Computed values

crystal	space group	method	work function [eV]
(110) Ag₃Au₄ surface	Immm	r²SCAN	4.82